Simulation summary

When the Se vacancy (VSe) in SnZn2Se4 (I-4) (in the growth limit that most favours this defect) is calculated with r2SCAN+rVV10 with HSE06 band edges, the formation energy in the +2 charge state with the Fermi level at the valence band maximum is 1.09 eV, the formation energy in the +1 charge state with the Fermi level at the valence band maximum is 1.25 eV, the formation energy in the 0 charge state with the Fermi level at the valence band maximum is 1.59 eV, the formation energy in the -1 charge state with the Fermi level at the valence band maximum is 3.72 eV and the formation energy in the -2 charge state with the Fermi level at the valence band maximum is 5.79 eV.
We ran r2SCAN+rVV10 on the Zn2CdMg2Se5 (010) surface (Imm2) (top layer MgSe, then MgSe and, on the other side, top layer ZnSe, then CdSe) and found that its average surface energy is 0.58 J/m2 and its average tensile surface stress (τ11 + τ22)/2 is 0.3 N/m.
We ran r²SCAN on the (0001) surface of BaPt (P63/mmc) (ending in Pt over Ba and, on the other side, ending in Ba over Pt) and found that its average surface energy is 0.80 J/m2 and its average tensile surface stress (τ11 + τ22)/2 is 0.7 N/m.
We ran r²SCAN on the L12 Pd3Ti (110) surface (Pm-3m) (top layer half a layer of Pd, then TiPd) and found that its direction-averaged surface stress (tensile positive) is 0.8 N/m.
When the HgCu2SiTe3Se (110) surface (Cm) (top layer half a layer of Hg, then Te, Cu and Te, from the bulk band edges) is calculated with r2SCAN+rVV10, the electron affinity (EA) is 4.51 eV.
We ran HSE06 on a P–La defect pair (PSi–LaZr) in zircon-type ZrSiO4 and found that its association energy (positive = bound) for Fermi level at the valence band maximum is 0.12 eV, its association energy (positive = bound) for Fermi level in the middle of the gap is 0.49 eV and its association energy (positive = bound) for neutral defects is 5.97 eV.
We ran r2SCAN with HSE06 band edges on Be replacing B (BeB) in Li4CaB2O6 (Pnnm) (in the growth limit that most favours this defect) and found that its formation energy in the +1 charge state with the Fermi level at the valence band maximum is 1.19 eV, its formation energy in the 0 charge state with the Fermi level at the valence band maximum is 1.74 eV and its formation energy in the -1 charge state with the Fermi level at the valence band maximum is 3.24 eV.
We ran r2SCAN with HSE06 band edges on Cr replacing Zn (CrZn) in BaZn2As2O8 (P21/c) (reduced coordinates (0.08, 0.69, 0.06), position 4e) (remark: further charges may be stable) and found that its N_unpaired (q = +3) is 1, its N_unpaired (q = +2) is 2, its N_unpaired (q = +1) is 3, its N_unpaired (q = 0) is 4, its N_unpaired (q = -1) is 1 and its N_unpaired (q = -2) is 2.